Computed values

As measured, Li2CdSiS4 (Pmn21) has a band gap of 3.76 eV (orthorhombic). r²SCAN gives wurtz-stannite Li₂CdSiS₄ a r2SCAN gap without the coupling of 3.23 eV. r²SCAN predicts that C₄H₃CuI₂N₂ (space group P2₁/c, no. 14) has a r2SCAN gap without the coupling of 0.99 eV. r²SCAN gives NaLiPbBr₄ (space group Imma, no. 74) a r2SCAN gap without the coupling of 3.60 eV. r²SCAN gives C₂H₆TeSBr₄ (space group P1̄, no. 2) a r2SCAN gap without the coupling of 2.14 eV. r²SCAN predicts that K2TiF6 (space group P-3m1) has a r2SCAN gap without the coupling of 5.47 eV. r²SCAN gives Sr2PtO4 (space group I41/acd) a r2SCAN gap without the coupling of 0.92 eV. r²SCAN predicts that NaLiTeCl₆ (space group P3̄1c, no. 163) has a r2SCAN gap without the coupling of 3.41 eV. r²SCAN gives Li2In2Te3Se (space group C2) a r2SCAN gap without the coupling of 1.89 eV. r²SCAN predicts that Ca(NH₃)₂Br₂ (space group C2/m, no. 12) has a r2SCAN gap without the coupling of 5.03 eV. r²SCAN gives BaMnH₉ (space group P6₃/mmc, no. 194) a r2SCAN gap without the coupling of 3.46 eV. r²SCAN predicts that C₂₆H₂₂N₄O₁₀Zn₂ (space group P1̄, no. 2) has a r2SCAN gap without the coupling of 3.02 eV. r²SCAN gives Li₂TiCl₆ (space group R3̄, no. 148) a r2SCAN gap without the coupling of 2.41 eV.